* Ag2GaBSSe3 (space group P1), +1% biaxial strain in the (001) plane: PBEsol+D3(BJ) energy relative to the unstrained structure 0.783 meV/atom, average in-plane stress (tensile positive) 0.652 GPa
* tetragonal PbTiO3 (space group P4mm, no. 99), -1% uniaxial strain along [100]: GGA-PBEsol energy relative to the unstrained structure 0.433 meV/atom, uniaxial stress (tension positive) -1.047 GPa
* BeCN2 (space group I-4m2), +3% biaxial strain in the (001) plane: optB86b-vdW energy relative to the unstrained structure 9.007 meV/atom, average in-plane stress (tensile positive) 5.015 GPa
* MgZn2N2 (space group P-3m1, no. 164), +1% biaxial strain in the (0001) plane: r2SCAN meta-GGA energy relative to the unstrained structure 1.934 meV/atom, average in-plane stress (tensile positive) 2.945 GPa